nickel aluminum oxide Ni5Al6O14 (Pmma) / HSE / calculated direct band gap 5.02 eV
K3FeO4 (P212121) / r2SCAN+U / elastic shear modulus 14 GPa / Young modulus 36 GPa
hafnium beryllium carbide Hf3Be2C4 (R-3m), (10-17) surface / r²SCAN / work function φ 3.9 eV
SbAs3O6 (P4332) / r2SCAN+rVV10 / Λ50 at 300 K (phonon BTE, r2SCAN) 24.0 nm / four-phonon scattering fraction for heat-carrying modes at 300 K from the Boltzmann transport equation with r2SCAN 6.1 %